Simulation summary

When a C atom (bonded to 2 H, N and C; one of 4 alike) of intact adsorbed SiH2(NEt2)2 on clean Si(100)-p(2×2) with buckled dimers (surface concentration Γ = 0.42 nm⁻²) is calculated with r2SCAN ΔSCF on r2SCAN+rVV10 geometries (remark: its lab check passed, but had no case like this; partly dissociated, with a bond stretched by over 18%; at best metastable, as a reacted form is lower), the core-level C 1s binding energy (from the vacuum level of the adsorbate-free surface, calibrated to one measured line) is 290.59 eV.

We ran r2SCAN ΔSCF on r2SCAN+rVV10 geometries on an O atom (in C8H24N4O3Ta; bonded to 2 O) of the adsorbed product of the step O-Ta(NMe2)4* + O3 → O-Ta(NMe2)3(NMeCH2-OOOH)* (earlier: Ta(NMe2)5 binds at O-H and loses NMe2 as HNMe2) on hydroxylated α-cristobalite SiO₂(101) (single silanols, 4.9 OH/nm²) (surface concentration Γ = 0.61 nm⁻²) (remark: not checked against measurements; the product may have lower forms; less sure, as electrons probably drifted into a level that the hole pulls down) and found that its core-level O 1s binding-energy shift (relative to O bonded to 2 O in gaseous O3) is -7.43 eV and its final-state (screening) part of the O 1s shift (relative to O bonded to 2 O in gaseous O3) is -2.97 eV.

We ran LAK on r2SCAN geometries on an O atom (bonded to 2 In and 2 Zn at 1.95 to 2.21 Å) in amorphous oxide of In and Zn in the atomic ratio 1:3 (pristine, quenched model 5) (remark: such values missed their lab check; a learned potential made the glass) and found that its quadrupole coupling C_Q of ¹⁷O is 2.17 MHz.

We ran r2SCAN+rVV10 on a free-standing (101) film of 6 cation layers cut from tetragonal (P42/nmc) Hf0.5Zr0.5O2 (indexed on a 3.6 × 3.6 × 5.2 Å cell, Hf and Zr in alternate planes, 1×2 cell, bare, doped with 2 La for Hf and 1 O vacancy per 90 Å² cell, dopants in the middle layers) (remark: not checked against measurements; the doped film is only metastable) and found that its mean change on doping in the bond vectors of cation layer 1 (counted from the face with the higher vacuum level before doping) is 0.10 Å, its mean change on doping in the bond vectors of cation layer 2 (counted from the face with the higher vacuum level before doping) is 0.10 Å, its mean change on doping in the bond vectors of cation layer 3 (counted from the face with the higher vacuum level before doping) is 0.16 Å, its mean change on doping in the bond vectors of cation layer 4 (counted from the face with the higher vacuum level before doping) is 0.38 Å, its mean change on doping in the bond vectors of cation layer 5 (counted from the face with the higher vacuum level before doping) is 0.26 Å and its mean change on doping in the bond vectors of cation layer 6 (counted from the face with the higher vacuum level before doping) is 0.20 Å.

When a Si-centred dangling bond with mixed Si₂Ge back-bonding in HfO₂/SiO₂/Si₀.₇₅Ge₀.₂₅(001) strained to Si (0.4 Å into the Si0.75Ge0.25 from interface 1, the upper (001) face of Si0.75Ge0.25 against SiO2, total charge -1, reaction: Si-H + H in a bond of the channel → bare Si + H2) is calculated with r²SCAN (remark: one path at one site in one model; the bonds that change differ from those named; the same calculation in HSE06 missed its lab check), the energy of the initial state relative to the neutral dangling bond alone, H2 in the gas and an electron at the conduction edge of Si0.75Ge0.25 is -0.24 eV, the energy of the transition state relative to the neutral dangling bond alone, H2 in the gas and an electron at the conduction edge of Si0.75Ge0.25 is 0.74 eV and the energy of the final state relative to the neutral dangling bond alone, H2 in the gas and an electron at the conduction edge of Si0.75Ge0.25 is -0.54 eV.

We ran optB88-vdW//rev-vdW-DF2 on Ta(CH₃)₃Cl₂* → Ta(CH₂)(CH₃)₂Cl₂* + H* on Al-terminated Al₃Ta(110) with 17.2 Al/nm² preadsorbed (periodic surface cell of 1.4 square nanometres) (remark: the same calculation in rev-vdW-DF2 missed its lab check on clean surfaces' barriers; the barrier may be too high, as the path starts above the reactants' lowest state; a lower path, on which other bonds change too, may exist) and found that its activation barrier from the adsorbed reactant is 1.47 eV and its energy of the transition state relative to the gas-phase reactant is 0.86 eV.

When O on As's site next to Si on As's site in zinc-blende GaAs (F-43m) (charge -1, spin 1/2, about C1 symmetry, nucleus: As with 4 Ga at 2.44 to 2.46 Å, 2.46 Å from the atom with the most spin) is calculated with HSE06 (remark: this charge is never the stable one; the isotropic part lacks core polarization; in a test radical the isotropic part was over 25% off the all-electron value), the isotropic ⁷⁵As hyperfine coupling a is 95.5 MHz and the axial ⁷⁵As hyperfine coupling b (A∥ = a + 2b) is 15.6 MHz.

When HBr adsorbed on hydroxylated MgO(111), with 13.1 bridging OH per nm² (coverage 1.09 per nm², intact) is calculated with HSE06-D3//r2SCAN+rVV10 (remark: not checked against measurements; at best metastable, as a reacted form is lower in r2SCAN+rVV10), the adsorption energy (negative if bound) is -0.27 eV.

When tetragonal (P42/nmc) Hf0.5Zr0.5O2 with Sc on 3.12% of the cation sites and H on 1.56% of the anion sites (stress-free, one quasi-random Zr16Hf15ScO63H cell) is calculated with r2SCAN+rVV10, the mean Bader charge of Sc is 2.11 e, the mean Bader charge of Hf is 2.74 e, the mean Bader charge of Zr is 2.69 e, the mean Bader charge of O is -1.36 e and the mean Bader charge of H is -0.64 e.

When an ordered alloy with La substituting for 1 of 16 Cu atoms in Cu (No. 225) (Cu₁₅La, no net charge, symmetry Im-3m, stretched along [110], other stresses zero) is calculated with r²SCAN, the transverse strain (along [001], at 6.2% tensile strain) is -6.8 % and the transverse strain (along [001], at 7.5% tensile strain) is -8.4 %.

We ran r2SCAN ΔSCF on the titanium-germanium pair (Ti(Al)–Ge(Al)) in aluminum nitride AlN (charge -2, atom: N with 3 Al at 1.79 to 1.98 Å and 1 Ti at 1.89 Å, 1.9 Å from the defect) (remark: such values missed their lab check) and found that its core-level N 1s binding-energy shift (relative to the perfect crystal) is -2.47 eV, its initial-state part of the N 1s shift (relative to the perfect crystal) is -2.13 eV and its final-state (screening) part of the N 1s shift (relative to the perfect crystal) is -0.34 eV.

When an O atom (bonded to 3 In and 1 Zn; 2.94 Å from the defect) at interstitial H (charge +1; as a hydroxyl; nearest metals In at 2.6 Å, In at 2.8 Å, In at 2.9 Å, In at 2.9 Å and In at 3.1 Å) in amorphous oxide of In and Zn in the atomic ratio 5:1 is calculated with HSE06 on r2SCAN geometries (remark: such values missed their lab check; a learned potential made the glass), the quadrupole coupling C_Q of ¹⁷O is 3.12 MHz.

When Ti-site co-substituted BaTiO₃ perovskite (1 Zn + 2 Ta, 8-f.u. cell) (most stable configuration found, fully relaxed cell, monoclinic Cm, pseudocubic a ≤ b ≤ c, monodomain, constant strain, T = 0 K) is calculated with LDA (remark: the same calculation in r2SCAN+rVV10 missed its lab check; the cell is polar, so this may be a frozen ferroelectric's response), the lowest principal static permittivity is 61.6, the middle principal static permittivity is 71.2 and the highest principal static permittivity is 88.3.

When Ti replacing Co at the Σ = 9 (221)[11̄0] symmetrical tilt grain boundary in C1 (fluorite) CoSi₂ (solute coverage of 0.79 nm⁻²) is calculated with r²SCAN, the shortest Ti-Si distance is 2.53 Å, the shortest Ti-Co distance is 2.71 Å, the Bader charge of the Ti solute is 1.35 e and the expansion normal to the boundary, relative to the clean one is -0.04 Å.

When polar orthorhombic (Pca21) HfO2 with Li on 6.25% of the cation sites and compensating vacancies on 4.69% of the O sites (stress-free, one quasi-random Hf30Li2O61 cell, single domain, axis 1 the long one and 3 along the polarization as counted from fluorite) is calculated with r2SCAN+rVV10, the clamped-ion piezoelectric constant e33 is 0.47 C/m², the internal-strain part of the piezoelectric constant e33 is -0.92 C/m² and the clamped-ion elastic constant C33 is 449 GPa.

When the exchange reaction SnCl₄(g) + SiF₄(g) → SnCl₃F(g) + SiClF₃(g) is calculated with ωB97X-D3(BJ), the Sn-Cl distance (reacting bond in the first reactant) is 2.28 Å, the Sn-Cl Mayer bond order (reacting bond in the first reactant) is 1.04, the Hirshfeld charge on the Sn in the first reactant is 0.56 e, the Si-F distance (reacting bond in the second reactant) is 1.57 Å, the Si-F Mayer bond order (reacting bond in the second reactant) is 1.20 and the Hirshfeld charge on the Si in the second reactant is 0.69 e.

When Y on Hf's site next to interstitial H in HfSiO4 (I41/amd) (charge +1, spin 1/2, about C1 symmetry, nucleus: Si with 4 O at 1.60 to 1.68 Å, 1.68 Å from the atom with the most spin) is calculated with DD-PBE0 on HSE06 geometries, the net spin on the atom (in its Voronoi cell) is -0.009 electrons.

When a regular Si-Si bond with added H and F near the interface of Si4O5N2 on Si(001) (1.0 Å from interface 1 on the Si side) is calculated with r²SCAN (remark: one site in one model; one charge is only metastable; the same calculation in HSE06 missed its lab check), the transition level above valence band of Si (+2/0) is -0.21 eV.

When an H atom (neighbours In at 1.81 Å (which has 5 O); nearest O at 2.69 and 2.72 Å) at an O vacancy with one H 2.1 Å away (charge -1; as H on metal; the missing O was bonded to 3 In; the metals nearest to the vacant site are In at 1.8 Å, In at 2.1 Å, In at 2.5 Å, In at 3.7 Å and In at 3.7 Å) in amorphous multicomponent oxide with In, Ga and Zn cations in a mole ratio of 3:1:2 is calculated with HSE06 on r2SCAN geometries (remark: such values missed their lab check, which had only other elements; a learned potential made the glass; the structure isn't a minimum in HSE06; it may ionize in a larger cell; metals trap two of the electrons, and in HSE06 such forms are almost never as stable as charge +1), the quadrupole coupling C_Q of ²H is 0.044 MHz and the field-gradient asymmetry η is 0.25.

We ran LAK on r2SCAN geometries on a Zn atom (bonded to 4 O; 3.74 Å from the defect) at an O vacancy holding one H (charge +1; as H on metal; the missing O was bonded to 1 Ga and 2 Zn; nearest metals Ga at 1.7 Å, Zn at 2.0 Å, Zn at 2.2 Å, Zn at 2.9 Å and Zn at 3.8 Å) in amorphous oxide of Ga and Zn in the atomic ratio 1:1 (remark: such values missed their lab check; a learned potential made the glass) and found that its quadrupole coupling C_Q of ⁶⁷Zn is -12.4 MHz.

When interstitial O in amorphous In-Ga-Zn-O with an In:Ga:Zn atomic ratio of 2:1:2 (mean of the values at the individual sites) is calculated with HSE06 (relaxed in HSE06) + transition-state theory with r2SCAN prefactors (remark: a learned potential made the glass; not checked against measurements; it may sooner change its charge at most sites; a lower hop is often missed), the log10 of the lowest-barrier hop's rate per second (charge 0, the O-O bond passes to another pair of O, at 100 °C) is -5.9, the log10 of the lowest-barrier hop's rate per second (charge 0, the O-O bond passes to another pair of O, at 250 °C) is -0.5 and the log10 of the lowest-barrier hop's rate per second (charge 0, the O-O bond passes to another pair of O, at 400 °C) is 2.6.

When an In atom (bonded to 5 O; 3.00 Å from the defect) at interstitial H (charge +1; as a hydroxyl; nearest metals Zn at 2.4 Å, Zn at 2.4 Å, In at 2.6 Å, Ga at 2.7 Å and In at 2.9 Å) in amorphous In-Ga-Zn oxide (In:Ga:Zn = 5:1:6) is calculated with r²SCAN (remark: such values missed their lab check, which had only other elements; a learned potential made the glass), the quadrupole coupling C_Q of ¹¹⁵In is 198 MHz and the field-gradient asymmetry η is 0.71.

We ran B3LYP-D4/C-PCM with no outer waters on aqueous [Ce(C2O4)3(H2O)2]³⁻ (distorted dodecahedral, doublet, ligand bound by 6 carboxyl O; ligand, in any protonation state: oxalate) and found that its shortest bond length from Ce to the ligand's carboxyl O is 2.475 Å, its longest bond length from Ce to the ligand's carboxyl O is 2.512 Å, its shortest bond length from Ce to water is 2.653 Å and its longest bond length from Ce to water is 2.665 Å.

We ran RPBE ΔSCF on r2SCAN+rVV10 geometries on a C atom (in a molecule with no bond to the surface; bonded to H and 2 C; one of 4 alike) of intact adsorbed benzotriazole on Ru(0001) fully covered with fcc-site H (surface concentration Γ = 0.99 nm⁻²) (remark: not checked against measurements; a charge-transfer final state, so the main line may lie higher) and found that its core-level C 1s binding-energy shift (relative to C bonded to H and 2 C in gaseous benzotriazole, a mean over 4 such atoms, after adding the adsorbate-free surface's work function) is -1.49 eV.

We ran G₀W₀@r2SCAN + r2SCAN relaxation energies on substitutional manganese on the zirconium site in lead zirconium titanium oxide Pb₂ZrTiO₆ (No. 160) (remark: not converged with the cell's size; less sure for a partly filled d or f shell; a charge may not be stable; the host's gap is unsure; a doubtful quasiparticle; not checked against measurements) and found that its transition level above valence band (+3/+2) is 0.49 eV.

We ran r2SCAN+rVV10 on gallium-doped rocksalt ZnO, dopant site fraction 4.17%, compensating cation-vacancy site fraction 2.08% (fully relaxed, single Zn₄₅Ga₂O₄₈ SQS) and found that its volume per cation site is 19.18 Å³.

We ran HSE06 on a substitutional carbon defect (C_Si) near the Al₂O₃-on-SiC interface (4H polytype, (0001) plane) (within the 4H-SiC layer, 0.6 Å from its C-polar (0001̄) face adjoining Al₂O₃ at interface 2, site bonded to 4 C) (remark: one site in one model) and found that its net spin moment (charge state +2) is 0.00 μB, its length of the C atom's shortest bond, to C (charge state +2) is 1.294 Å and its intrinsic atomic orbital (IAO) charge of the C atom (charge state +2) is 0.10 e.

When a suspended (110)-oriented film, 3.95 nm in thickness, of osmium silicide OsSi (No. 221) (19-layer slab) is calculated with PBEsol on rescaled r2SCAN geometries, the density of states at the Fermi level is 0.238 states/(eV atom).

We ran GGA-PBEsol on the band of the antisymmetric Si-N stretch of NH bonded to two Si (mixed with the Si-O stretch of OH bonded to Si; bend of OH bonded to Si; 11 modes per cell) on OH/NH-terminated β-Si₃N₄(0001) (6.0 OH nm⁻², 6.0 NH nm⁻²) (slab model with a cell area of 1.5 nm²) (remark: not checked against measurements) and found that its infrared intensity (per cell, field normal to the surface) is 14 km/mol.

We ran a mean-field microkinetic model on rev-vdW-DF2 (worse than guessing on published processes) on thermal ALD of MoSi2 on Mo/Si-terminated tetragonal MoSi2(110) from Mo((CH3)3CN)2(N(CH3)2)2, then SiH3CH3 (doses: 10 Pa for 2 s then 100 Pa for 10 s, with 5 s purges) (remark: this model missed its lab check; growth from the precursor alone may be false; the model has no sink for the precursor's carbon, so any that stays limits growth; no growth of MoSi2, with solid C favoured; that may be false, as this functional puts deposition too far uphill) and found that its net Mo growth per cycle (100 °C) is 0.00 atoms/nm², its net Si growth per cycle (100 °C) is 0.00 atoms/nm², its net Mo growth per cycle (200 °C) is 0.00 atoms/nm², its net Si growth per cycle (200 °C) is 0.00 atoms/nm², its net Mo growth per cycle (300 °C) is 0.00 atoms/nm² and its net Si growth per cycle (300 °C) is 0.00 atoms/nm².

When W on Hf's site next to a vacancy of O in monoclinic HfO2 (P21/c) (on the O site with 4 Hf neighbours at a mean 2.20 Å, net spin 2 μB at charge +2 and 1 μB at charge +1, in a metastable form at charge +2) is calculated with r2SCAN + one-dimensional multiphonon theory with HSE06 coupling (remark: other routes probably dominate; such values missed their lab check badly, and real capture can be far faster), the direct multiphonon capture cross-section at 300 K (electron capture at charge +2) is 4.3e-19 cm².

When substitutional iridium on the gallium site in β-Ga₂O₃ (No. 12) (6-coordinate Ga site, mean Ga–O bond length 2.00 Å, spin-only moments 1 μB (charge +1) and 0 μB (charge 0)) is calculated with DD-r2SCAN (remark: such barriers missed their lab check, and real ones can be far lower), the classical capture barrier from the configuration-coordinate curves (electron capture at charge +1) is 0.94 eV and the Marcus capture barrier (electron capture at charge +1) is 0.94 eV.